Calculated properties

formula, system, method, remark, result
"slab model of the orthorhombic Pca21 HfO₂ (101) surface (free-standing, 8 cation layers)", "[001] polar axis, 1×2 in-plane cell, 3 OH⁻ per 73 Å² cell bound to the positive side, each balanced by one H⁺ bound to the negative side", PBEsol on r²SCAN+rVV10 geometries, not checked against measurements; sensitive to the arrangement of H, vacuum level offset ΔE_vac (positive polar face minus negative polar face) 0.77 eV
"Si(100)-(2×1), with one H on each dimer atom", "band of the Si-H stretch of SiH bonded to three Si (one mode per cell) at the reacting site after the step Si-H* + MoO2Cl2 → Si-MoO2Cl* + HCl, 1.2 nm² cell", r²SCAN+rVV10, the product may have lower forms, harmonic vibrational frequency 2185 cm-1; anharmonic frequency (Morse estimate) 2107 cm-1; harmonic wavenumber after deuteration (H → D) 1572 cm-1